HSE12 run on O (I4/mmm, tetragonal), at a pressure of 6 GPa finished: calculated bandgap energy = 0.0 eV